DFT results

- Ta2O4S [C2/m], at 3 GPa: SevenNet-0 (machine-learned potential) cell volume per atom 20.6 Å3/atom